Calculated properties

Compound  Symmetry  Functional  Remark  Mixing energy relative to Ti3Sn and Ti3Pb in the Cmcm structure [meV/atom]
Ti6SnPb  Amm2  vdW-DF-C09  doubtful: it includes the strain energy of another functional's geometry  1.835